Relaxed structures from a DFT study of Sb on Si's site next to Se on Si's site in Si (Fd-3m)

They can include metastable forms and reference structures, such as a clean host or a free molecule. Learned potentials proposed many of the starting structures, and made any amorphous part.

A periodic cell (SbSeSi254, charge +1), relaxed in DD-r2SCAN (8.5% exact exchange):
256
Lattice="-10.8755 10.8755 10.8755 10.8755 -10.8755 10.8755 10.8755 10.8755 -10.8755" pbc="T T T"
Si 10.875 10.872 -10.872
Si 9.515 9.514 -9.515
Si 10.876 8.157 -8.158
Si 8.158 10.873 -8.154
Si 9.518 6.8 -6.799
Si 6.8 9.516 -6.793
Si 9.516 12.233 -6.796
Si 6.801 14.947 -6.798
Si 5.438 5.445 -5.431
Si 8.161 8.156 -5.433
Si 13.591 8.153 -5.444
Si 5.437 10.874 -5.439
Si 10.875 10.873 -5.438
Si 8.155 13.59 -5.434
Si 9.518 4.081 -4.076
Si 6.8 6.802 -4.073
Si 12.236 6.793 -4.085
Si 4.079 9.517 -4.078
Si 9.522 9.517 -4.073
Si 6.793 12.233 -4.08
Si 4.08 4.108 -4.048
Si 13.585 5.378 -2.778
Si 5.438 2.726 -2.711
Si 8.158 5.44 -2.717
Si 2.72 5.457 -2.7
Si 5.438 8.16 -2.716
Si 10.883 8.151 -2.71
Si 2.721 10.878 -2.72
Si 8.15 10.874 -2.723
Si 5.438 13.599 -2.724
Si 2.72 16.309 -2.713
Si 4.081 1.362 -1.355
Si 9.518 1.357 -1.356
Si 1.365 4.079 -1.356
Si 6.8 4.083 -1.354
Si 12.236 4.072 -1.363
Si 17.68 4.061 -1.367
Si 14.964 6.711 -1.445
Si 9.515 6.802 -1.354
Si 1.364 9.518 -1.36
Si 6.796 9.518 -1.358
Si 4.078 12.239 -1.363
Si 9.499 12.243 -1.37
Si 1.361 14.952 -1.356
Si 1.356 20.389 -1.355
Si 4.08 6.809 -1.348
Si 13.526 8.02 -0.136
Si 5.439 0.002 0.002
Si 10.876 -0.001 0.001
Si 16.307 -0.001 0.006
Si 2.721 2.718 0.003
Si 8.161 2.723 0
Si 13.591 2.712 -0.003
Si 19.036 2.708 0.003
Si 0.01 5.433 0.003
Si 5.438 5.441 0.003
Si 10.883 5.446 -0.005
Si 16.321 5.413 -0.008
Si 2.719 8.162 0.006
Si 8.153 8.16 0.003
Si 0.006 10.878 -0.003
Si 5.436 10.878 -0.002
Si 10.847 10.897 0.005
Si 2.719 13.593 0.001
Si 2.716 19.03 0.002
Si 4.078 -1.36 1.358
Si 9.515 -1.358 1.358
Si 14.953 -1.361 1.36
Si 1.371 1.347 1.359
Si 6.8 1.363 1.36
Si 12.235 1.357 1.36
Si 17.673 1.354 1.362
Si -1.323 4.041 1.352
Si 4.079 4.079 1.361
Si 9.522 4.084 1.361
Si 14.96 4.063 1.353
Si 1.364 6.796 1.362
Si 6.796 6.798 1.362
Si 12.229 6.802 1.4
Si -1.345 9.509 1.353
Si 4.08 9.516 1.36
Si 9.505 9.522 1.366
Si 1.361 12.235 1.36
Si 6.792 12.238 1.357
Si 4.077 14.954 1.358
Si 1.355 17.669 1.36
Si 5.432 -2.714 2.718
Si 10.875 -2.716 2.716
Si 16.315 -2.718 2.722
Si 2.724 -0.006 2.719
Si 8.158 0.002 2.716
Si 13.6 0 2.713
Si 0.021 2.697 2.723
Si 5.437 2.718 2.718
Si 10.875 2.718 2.717
Si 16.316 2.712 2.722
Si -2.66 5.378 2.728
Si 2.721 5.436 2.721
Si 8.15 5.434 2.718
Si 13.598 5.417 2.715
Si 0.006 8.153 2.722
Si 5.436 8.155 2.722
Si 10.847 8.162 2.74
Si -2.698 10.872 2.715
Si 2.718 10.87 2.713
Si 8.145 10.88 2.724
Si 0 13.594 2.717
Si 5.434 13.594 2.716
Si -2.716 16.319 2.718
Si 2.716 16.312 2.716
Si 14.956 -4.074 4.081
Si 1.359 -1.359 4.076
Si 6.798 -1.357 4.074
Si 12.246 -1.36 4.067
Si 4.078 1.359 4.076
Si 9.516 1.36 4.077
Si 14.953 1.357 4.078
Si 1.361 4.078 4.079
Si 6.793 4.076 4.077
Si 12.229 4.074 4.084
Si -1.353 6.793 4.077
Si 4.078 6.794 4.082
Si 9.499 6.786 4.087
Si 14.913 6.802 4.084
Si 1.361 9.516 4.078
Si 6.792 9.513 4.081
Si -4.083 9.556 4.084
Si -1.356 12.24 4.084
Si 4.078 12.223 4.067
Si 9.495 12.244 4.087
Si -4.068 14.97 4.087
Si 1.358 14.953 4.077
Si 6.793 14.955 4.072
Si 4.076 17.672 4.074
Si 12.13 9.492 4.183
Si 10.868 -5.425 5.445
Si 8.16 -2.717 5.427
Si 13.597 -2.716 5.438
Si 5.44 0.002 5.432
Si 10.897 0.004 5.416
Si 2.72 2.718 5.438
Si 8.155 2.723 5.434
Si 13.596 2.718 5.437
Si 0.003 5.438 5.442
Si 5.438 5.433 5.442
Si 10.872 5.437 5.441
Si -2.728 8.151 5.43
Si 2.719 8.157 5.437
Si 8.148 8.156 5.445
Si 0 10.873 5.437
Si 5.434 10.872 5.438
Si -2.719 13.597 5.441
Si 2.714 13.573 5.416
Si 8.143 13.601 5.445
Si -0.004 16.314 5.434
Si 5.435 16.309 5.427
Si 13.573 8.162 5.466
Si -5.443 10.897 5.466
Si 10.822 10.899 5.491
Si 9.514 -6.796 6.799
Si 6.804 -4.086 6.78
Si 12.241 -4.075 6.799
Si 4.084 -1.366 6.782
Si 9.552 -1.367 6.761
Si 1.354 1.364 6.793
Si 6.801 1.358 6.791
Si 12.236 1.36 6.797
Si -1.362 4.08 6.795
Si 4.077 4.072 6.803
Si 9.513 4.076 6.8
Si 14.952 4.084 6.791
Si -4.084 6.802 6.798
Si 1.361 6.8 6.795
Si 6.791 6.794 6.802
Si 12.226 6.786 6.814
Si -6.804 9.522 6.808
Si -1.365 9.517 6.791
Si 4.077 9.514 6.798
Si 9.486 9.514 6.827
Si -4.068 12.243 6.814
Si 1.358 12.233 6.797
Si 6.793 12.229 6.799
Si 4.085 14.917 6.761
Si 5.445 -2.727 8.132
Si 2.722 -0.004 8.136
Si 8.216 0.008 8.097
Si 10.868 -8.15 8.17
Si 8.156 -5.438 8.157
Si 10.885 -2.716 8.153
Si -0.004 2.722 8.156
Si 5.443 2.71 8.166
Si 10.879 2.723 8.157
Si -2.721 5.44 8.155
Si 2.72 5.443 8.153
Si 8.154 5.436 8.159
Si -5.441 8.16 8.16
Si -0.005 8.156 8.152
Si 5.434 8.156 8.16
Si 10.868 8.156 8.165
Si -8.162 10.88 8.168
Si -2.716 10.874 8.163
Si 2.716 10.873 8.155
Si 8.137 10.874 8.176
Si -0.004 13.59 8.157
Si 5.435 13.584 8.153
Si 6.882 -1.37 9.43
Si 9.533 -4.086 9.509
Si 1.354 -1.319 9.521
Si 4.037 1.365 9.521
Si 9.522 1.358 9.512
Si -4.084 4.083 9.513
Si 1.351 4.095 9.506
Si 6.792 4.079 9.521
Si -6.8 6.798 9.517
Si -1.365 6.802 9.513
Si 4.075 6.798 9.517
Si 9.511 6.794 9.521
Si -4.08 9.518 9.517
Si 1.355 9.516 9.513
Si 6.785 9.514 9.528
Si 4.076 12.23 9.515
Si 9.514 12.229 9.52
Si 5.574 0.068 10.739
Si 8.18 -2.727 10.868
Si -2.727 2.726 10.875
Si 2.697 2.746 10.881
Si 8.147 2.71 10.87
Si -5.441 5.441 10.875
Si -0.008 5.445 10.875
Si 5.434 5.441 10.879
Si 10.871 5.433 10.875
Si -2.722 8.16 10.875
Si 2.716 8.158 10.874
Si 8.153 8.156 10.879
Se 4.7 -1.982 11.613
Si 6.882 -4.164 12.224
Si 1.254 1.464 12.211
Si -1.39 4.108 12.233
Si 4.072 4.089 12.241
Si 9.51 4.072 12.236
Si -4.09 6.809 12.233
Si 1.356 6.801 12.232
Si 6.796 6.798 12.238
Si 6.792 1.365 12.276
Sb 2.798 -0.08 13.515
Si 5.432 2.746 13.616
Si -0.053 2.772 13.618
Si 2.713 5.448 13.6
Si -2.738 5.457 13.593
Si 5.574 -2.856 13.663
Si -1.361 6.801 14.948
Si 1.35 4.099 14.963
Si 4.102 1.464 15.058
Si 5.443 -5.429 16.305
Si 2.695 2.772 16.366
Si 1.35 1.368 17.693

A periodic cell (SbSeSi254, charge +2, net moment 1 μB), relaxed in r2SCAN:
256
Lattice="-10.8885 10.8885 10.8885 10.8885 -10.8885 10.8885 10.8885 10.8885 -10.8885" pbc="T T T"
Si 10.887 10.887 -10.884
Si 9.526 9.526 -9.526
Si 10.891 8.168 -8.168
Si 8.167 10.886 -8.165
Si 9.534 6.813 -6.804
Si 6.808 9.528 -6.802
Si 6.806 14.965 -6.808
Si 13.608 8.163 -5.454
Si 5.445 5.454 -5.439
Si 8.171 8.167 -5.441
Si 10.887 10.887 -5.448
Si 8.166 13.608 -5.444
Si 9.532 4.087 -4.079
Si 6.809 6.812 -4.079
Si 12.252 6.804 -4.09
Si 4.084 9.529 -4.083
Si 9.531 9.532 -4.081
Si 6.797 12.251 -4.091
Si 4.091 4.126 -4.041
Si 13.603 5.412 -2.754
Si 5.445 2.727 -2.712
Si 8.166 5.444 -2.722
Si 2.718 5.47 -2.696
Si 5.443 8.169 -2.721
Si 10.89 8.157 -2.722
Si 2.724 10.89 -2.723
Si 8.153 10.887 -2.733
Si 5.443 13.613 -2.727
Si 2.723 16.322 -2.709
Si 4.087 1.365 -1.353
Si 9.534 1.362 -1.354
Si 20.415 1.356 -1.356
Si 1.366 4.084 -1.356
Si 6.809 4.087 -1.355
Si 12.252 4.076 -1.363
Si 17.705 4.064 -1.373
Si 15.01 6.743 -1.423
Si 9.525 6.808 -1.358
Si 1.367 9.528 -1.362
Si 6.801 9.531 -1.362
Si 4.082 12.253 -1.364
Si 9.503 12.26 -1.384
Si 1.359 14.964 -1.354
Si 6.798 14.976 -1.365
Si 4.08 17.693 -1.357
Si 1.357 20.412 -1.353
Si 4.086 6.82 -1.346
Si 13.565 8.036 -0.13
Si 5.446 0.002 0.004
Si 10.891 -0.002 0.002
Si 16.324 -0.001 0.008
Si 2.723 2.723 0.005
Si 8.171 2.725 0.001
Si 13.608 2.713 -0.003
Si 19.058 2.714 0.004
Si 0.008 5.441 0.004
Si 5.443 5.445 0.002
Si 10.89 5.444 -0.01
Si 16.341 5.411 -0.008
Si 2.723 8.175 0.008
Si 8.157 8.164 -0.002
Si 0.009 10.891 -0.003
Si 5.44 10.89 -0.002
Si 10.844 10.88 -0.026
Si 2.723 13.608 0.002
Si 8.156 13.616 -0.001
Si 2.72 19.053 0.004
Si 4.079 -1.357 1.361
Si 9.526 -1.359 1.36
Si 14.967 -1.362 1.365
Si 1.365 1.357 1.361
Si 6.808 1.364 1.362
Si 12.249 1.357 1.363
Si 17.694 1.355 1.362
Si -1.342 4.064 1.356
Si 4.084 4.084 1.363
Si 9.531 4.085 1.366
Si 14.976 4.064 1.356
Si 1.367 6.804 1.362
Si 6.801 6.804 1.364
Si 12.252 6.792 1.384
Si -1.342 9.523 1.357
Si 4.083 9.531 1.365
Si 9.505 9.531 1.365
Si 1.364 12.249 1.363
Si 6.797 12.253 1.357
Si -1.364 14.968 1.366
Si 4.081 14.972 1.36
Si 1.358 17.691 1.362
Si 5.436 -2.714 2.721
Si 10.887 -2.718 2.721
Si 16.334 -2.719 2.724
Si 2.722 0 2.721
Si 8.167 0.001 2.72
Si 13.61 -0.001 2.722
Si 0.01 2.712 2.725
Si 5.442 2.719 2.721
Si 10.888 2.718 2.721
Si 16.335 2.713 2.725
Si -2.69 5.412 2.73
Si 2.724 5.443 2.724
Si 8.153 5.433 2.721
Si 13.613 5.417 2.719
Si 10.844 8.14 2.714
Si 0.009 8.163 2.725
Si 5.44 8.164 2.724
Si -2.695 10.885 2.719
Si 2.723 10.888 2.722
Si 8.148 10.892 2.726
Si 0.003 13.611 2.721
Si 5.439 13.611 2.721
Si -2.712 16.346 2.721
Si 2.72 16.331 2.72
Si 9.526 -4.078 4.078
Si 14.975 -4.075 4.087
Si 1.361 -1.359 4.079
Si 6.806 -1.36 4.077
Si 12.253 -1.361 4.079
Si -1.362 1.36 4.082
Si 4.081 1.361 4.079
Si 9.526 1.359 4.082
Si 14.969 1.357 4.083
Si 1.361 4.084 4.082
Si 6.797 4.076 4.085
Si 12.243 4.073 4.089
Si -1.355 6.804 4.08
Si 4.082 6.802 4.086
Si 9.503 6.782 4.093
Si 14.948 6.793 4.08
Si 1.364 9.529 4.083
Si 6.797 9.523 4.087
Si -4.071 9.55 4.08
Si 4.083 12.245 4.079
Si -1.352 12.255 4.089
Si 9.505 12.251 4.085
Si -4.061 14.996 4.093
Si 1.362 14.972 4.082
Si 6.8 14.972 4.078
Si 4.082 17.693 4.077
Si 12.087 9.404 4.245
Si 10.883 -5.433 5.45
Si 8.169 -2.718 5.436
Si 13.612 -2.718 5.445
Si 5.447 0.002 5.435
Si 10.898 0.003 5.434
Si 16.33 -0.002 5.442
Si 2.723 2.723 5.441
Si 8.166 2.722 5.441
Si 13.612 2.718 5.445
Si -5.435 5.444 5.443
Si 0.002 5.444 5.445
Si 5.443 5.439 5.447
Si 10.885 5.437 5.447
Si -2.723 8.157 5.443
Si 2.723 8.168 5.442
Si 8.156 8.165 5.45
Si 0.003 10.887 5.445
Si 5.439 10.887 5.445
Si -2.716 13.613 5.447
Si 2.719 13.601 5.434
Si 8.155 13.616 5.45
Si -0.001 16.332 5.441
Si 5.44 16.329 5.436
Si 13.619 8.14 5.488
Si -5.418 10.88 5.488
Si 10.822 10.91 5.51
Si 6.817 -4.095 6.787
Si 12.254 -4.078 6.806
Si 4.087 -1.366 6.786
Si 9.546 -1.366 6.786
Si 1.355 1.367 6.795
Si 6.806 1.358 6.799
Si 12.25 1.359 6.806
Si -1.365 4.087 6.8
Si 4.078 4.079 6.808
Si 9.523 4.078 6.809
Si 14.967 4.085 6.802
Si -4.086 6.808 6.808
Si 1.359 6.813 6.798
Si 6.798 6.801 6.81
Si 12.239 6.782 6.829
Si -6.81 9.531 6.827
Si -1.364 9.532 6.802
Si 4.081 9.526 6.806
Si 9.485 9.519 6.848
Si 1.362 12.249 6.806
Si 6.8 12.244 6.806
Si -4.061 12.26 6.83
Si 4.087 14.953 6.786
Si 5.452 -2.731 8.133
Si 2.725 -0.003 8.139
Si 8.198 0.007 8.134
Si 10.883 -8.161 8.178
Si 8.169 -5.448 8.163
Si 10.896 -2.718 8.163
Si -0.003 2.725 8.16
Si 5.453 2.72 8.167
Si 10.891 2.722 8.166
Si -2.723 5.444 8.166
Si 8.166 5.444 8.167
Si 2.723 5.457 8.156
Si -5.443 8.164 8.175
Si -0.003 8.167 8.162
Si 5.441 8.167 8.168
Si 10.883 8.165 8.177
Si -8.17 10.892 8.185
Si -2.712 10.887 8.18
Si 2.72 10.886 8.165
Si 8.14 10.892 8.192
Si -0.001 13.608 8.166
Si 5.44 13.602 8.163
Si 9.546 -4.095 9.516
Si 6.867 -1.4 9.466
Si 1.364 -1.338 9.515
Si 4.06 1.358 9.515
Si 9.534 1.358 9.526
Si 1.351 4.107 9.505
Si 6.802 4.085 9.53
Si -1.366 6.812 9.523
Si 4.08 6.809 9.527
Si 9.523 6.801 9.534
Si -4.083 9.531 9.532
Si 1.358 9.528 9.524
Si 6.79 9.524 9.542
Si 4.082 12.244 9.526
Si 5.574 0.045 10.759
Si 8.199 -2.731 10.88
Si 8.166 2.72 10.879
Si 2.73 2.766 10.862
Si -5.447 5.445 10.89
Si 10.885 5.439 10.889
Si -0.006 5.454 10.887
Si 5.446 5.453 10.886
Si -2.724 8.169 10.89
Si 2.72 8.17 10.886
Si 8.165 8.167 10.891
Se 4.257 -1.535 12.075
Si 1.199 1.523 12.126
Si 6.867 -4.145 12.21
Si -1.404 4.126 12.241
Si -4.099 6.82 12.246
Si 1.357 6.813 12.246
Si 6.818 1.358 12.272
Si 4.079 4.105 12.254
Si 6.806 6.809 12.253
Si -0.066 2.788 13.632
Si 5.47 2.766 13.602
Si -2.748 5.47 13.614
Si 2.718 5.462 13.614
Si 5.574 -2.852 13.655
Sb 2.547 0.175 13.786
Si 1.359 4.105 14.974
Si 4.206 1.523 15.133
Si 2.7 2.788 16.399
Si 1.359 1.363 17.716
Si -1.359 4.081 17.691

A periodic cell (SbSeSi254, charge +1), relaxed in r2SCAN:
256
Lattice="-10.8885 10.8885 10.8885 10.8885 -10.8885 10.8885 10.8885 10.8885 -10.8885" pbc="T T T"
Si 10.888 10.885 -10.885
Si 9.526 9.526 -9.526
Si 10.888 8.167 -8.167
Si 8.167 10.886 -8.164
Si 9.528 6.809 -6.807
Si 6.807 9.527 -6.801
Si 9.527 12.248 -6.804
Si 6.808 14.965 -6.806
Si 13.607 8.163 -5.45
Si 5.443 5.452 -5.437
Si 8.17 8.166 -5.44
Si 10.888 10.886 -5.444
Si 8.165 13.607 -5.44
Si 4.084 4.113 -4.053
Si 9.528 4.085 -4.08
Si 6.807 6.81 -4.078
Si 12.25 6.801 -4.09
Si 4.084 9.529 -4.082
Si 9.532 9.529 -4.078
Si 6.801 12.248 -4.085
Si 13.601 5.384 -2.781
Si 5.443 2.729 -2.714
Si 8.167 5.446 -2.72
Si 2.723 5.463 -2.703
Si 5.443 8.169 -2.719
Si 10.895 8.161 -2.714
Si 2.724 10.891 -2.723
Si 8.159 10.887 -2.726
Si 5.444 13.615 -2.727
Si 2.722 16.329 -2.716
Si 4.085 1.364 -1.356
Si 9.528 1.359 -1.357
Si 1.366 4.084 -1.357
Si 6.807 4.088 -1.355
Si 12.25 4.076 -1.365
Si 17.7 4.066 -1.368
Si 14.982 6.719 -1.447
Si 9.525 6.81 -1.356
Si 1.365 9.529 -1.362
Si 6.803 9.53 -1.359
Si 4.082 12.253 -1.364
Si 9.509 12.258 -1.371
Si 1.362 14.97 -1.357
Si 4.08 17.695 -1.36
Si 1.357 20.413 -1.356
Si 4.084 6.817 -1.349
Si 13.538 8.028 -0.138
Si 5.445 0.002 0.002
Si 10.888 -0.001 0.001
Si 16.326 -0.001 0.006
Si 2.724 2.722 0.004
Si 8.17 2.726 0
Si 13.607 2.716 -0.003
Si 19.058 2.711 0.003
Si 0.01 5.44 0.003
Si 5.443 5.447 0.004
Si 16.34 5.419 -0.008
Si 10.895 5.452 -0.005
Si 2.722 8.172 0.006
Si 8.162 8.169 0.004
Si 0.005 10.891 -0.003
Si 5.442 10.891 -0.001
Si 10.859 10.91 0.005
Si 2.722 13.61 0.001
Si 2.719 19.053 0.002
Si 4.082 -1.361 1.36
Si 9.526 -1.36 1.36
Si 14.97 -1.363 1.362
Si 1.372 1.349 1.361
Si 6.807 1.365 1.361
Si 12.248 1.359 1.362
Si 17.694 1.356 1.364
Si -1.326 4.046 1.354
Si 4.084 4.084 1.363
Si 9.532 4.088 1.363
Si 14.977 4.068 1.355
Si 1.365 6.804 1.364
Si 6.803 6.806 1.364
Si 12.242 6.809 1.401
Si -1.347 9.521 1.355
Si 4.084 9.527 1.362
Si 9.516 9.533 1.368
Si 1.362 12.249 1.362
Si 6.8 12.252 1.359
Si 4.081 14.972 1.36
Si 1.356 17.691 1.361
Si 5.438 -2.717 2.722
Si 10.888 -2.719 2.72
Si 16.333 -2.721 2.725
Si 2.727 -0.006 2.723
Si 8.167 0.002 2.72
Si 13.615 0 2.717
Si 0.02 2.701 2.727
Si 5.442 2.721 2.722
Si 10.888 2.722 2.721
Si 16.335 2.716 2.725
Si -2.664 5.385 2.731
Si 2.724 5.443 2.725
Si 8.159 5.44 2.721
Si 13.613 5.423 2.719
Si 0.005 8.163 2.725
Si 5.442 8.165 2.725
Si 10.859 8.171 2.744
Si -2.703 10.884 2.719
Si 2.721 10.883 2.717
Si 8.154 10.893 2.728
Si -0.001 13.61 2.721
Si 5.44 13.61 2.72
Si -2.719 16.339 2.721
Si 2.719 16.331 2.72
Si 14.973 -4.079 4.086
Si 1.36 -1.361 4.081
Si 6.805 -1.359 4.079
Si 12.26 -1.362 4.072
Si 4.082 1.361 4.081
Si 9.527 1.362 4.082
Si 14.97 1.359 4.084
Si 1.362 4.083 4.084
Si 6.801 4.081 4.082
Si 12.243 4.079 4.089
Si -1.355 6.801 4.083
Si 4.082 6.802 4.087
Si 9.509 6.794 4.092
Si 14.931 6.809 4.09
Si 1.362 9.528 4.084
Si 6.8 9.525 4.086
Si -4.088 9.567 4.09
Si 4.083 12.238 4.072
Si -1.358 12.254 4.089
Si 9.506 12.258 4.092
Si -4.074 14.988 4.092
Si 1.359 14.971 4.082
Si 6.801 14.973 4.077
Si 4.08 17.693 4.079
Si 12.144 9.501 4.188
Si 8.17 -2.72 5.434
Si 13.612 -2.719 5.444
Si 5.446 0.002 5.438
Si 10.909 0.004 5.423
Si 16.331 -0.001 5.444
Si 2.723 2.721 5.444
Si 8.165 2.726 5.441
Si 13.611 2.722 5.444
Si 0.003 5.445 5.449
Si 5.444 5.439 5.449
Si 10.884 5.443 5.448
Si -2.731 8.161 5.437
Si 2.722 8.167 5.444
Si -0.001 10.886 5.444
Si 5.44 10.885 5.444
Si -2.723 13.614 5.448
Si 2.717 13.589 5.423
Si -0.005 16.333 5.441
Si 5.441 16.328 5.434
Si 10.88 -5.432 5.452
Si 8.157 8.166 5.452
Si 13.588 8.171 5.473
Si -5.45 10.91 5.473
Si 10.835 10.911 5.497
Si 8.153 13.617 5.452
Si 9.525 -6.804 6.807
Si 6.812 -4.091 6.788
Si 12.255 -4.08 6.807
Si 4.089 -1.368 6.791
Si 9.563 -1.368 6.769
Si 1.355 1.366 6.802
Si 6.808 1.36 6.799
Si 12.25 1.362 6.805
Si -1.365 4.085 6.804
Si 4.081 4.077 6.811
Si 9.524 4.081 6.808
Si 14.969 4.088 6.8
Si -4.089 6.81 6.807
Si 1.362 6.809 6.804
Si 6.799 6.803 6.811
Si 12.24 6.794 6.823
Si -6.813 9.534 6.816
Si -1.367 9.529 6.8
Si 4.081 9.526 6.806
Si 9.497 9.525 6.835
Si 1.359 12.247 6.805
Si 6.801 12.243 6.807
Si -4.073 12.258 6.823
Si 4.089 14.935 6.769
Si 5.451 -2.731 8.142
Si 2.725 -0.004 8.146
Si 8.225 0.009 8.107
Si 10.88 -8.159 8.179
Si 8.165 -5.445 8.167
Si 10.898 -2.72 8.162
Si -0.004 2.725 8.166
Si 5.449 2.714 8.175
Si 10.891 2.726 8.167
Si -2.725 5.446 8.165
Si 8.163 5.443 8.169
Si 2.722 5.45 8.163
Si -5.448 8.169 8.17
Si -0.005 8.166 8.162
Si 5.44 8.166 8.17
Si 10.88 8.166 8.175
Si -8.172 10.893 8.178
Si -2.719 10.887 8.173
Si 2.719 10.886 8.165
Si 8.146 10.887 8.186
Si -0.005 13.607 8.167
Si 5.441 13.6 8.162
Si 6.89 -1.373 9.442
Si 9.544 -4.091 9.52
Si 1.353 -1.321 9.532
Si 4.042 1.367 9.532
Si 9.533 1.36 9.524
Si -4.09 4.088 9.525
Si 1.352 4.1 9.517
Si 6.799 4.084 9.533
Si -1.367 6.81 9.525
Si 4.08 6.806 9.529
Si 9.521 6.803 9.533
Si -4.086 9.53 9.529
Si 1.356 9.527 9.525
Si 6.793 9.525 9.539
Si 4.08 12.244 9.527
Si 9.525 12.243 9.531
Si 5.582 0.071 10.75
Si 8.19 -2.731 10.881
Si -2.731 2.729 10.889
Si 8.157 2.714 10.883
Si 2.7 2.75 10.894
Si -5.449 5.447 10.889
Si 5.44 5.447 10.892
Si 10.883 5.439 10.888
Si -0.008 5.452 10.889
Si -2.726 8.169 10.889
Si 2.719 8.168 10.887
Si 8.162 8.166 10.892
Se 4.706 -1.984 11.627
Si 6.89 -4.169 12.239
Si 1.255 1.465 12.224
Si -1.392 4.113 12.248
Si -4.096 6.817 12.248
Si 1.357 6.809 12.247
Si 6.8 1.368 12.29
Si 4.076 4.093 12.256
Si 9.521 4.077 12.251
Si 6.803 6.806 12.252
Sb 2.805 -0.084 13.527
Si -0.054 2.774 13.634
Si 5.438 2.75 13.632
Si -2.742 5.463 13.609
Si 2.716 5.455 13.616
Si 5.582 -2.861 13.683
Si 1.351 4.103 14.981
Si -1.363 6.809 14.966
Si 4.108 1.465 15.077
Si 5.449 -5.436 16.325
Si 2.698 2.774 16.385
Si 1.351 1.369 17.714
